Calculated properties

- Pt$_{8}$Al (3 1 1) surface in C2/m: DFT-r2SCAN (remark: on (311), with the saddle 0.30 eV below the gas) r2SCAN activation energy for H$_{2}$O dissociation from the gas phase 0.00 eV
- AgInTe2 in I-42d, (110) surface: DFT-r2SCAN surface energy per unit area 0.3 J/m²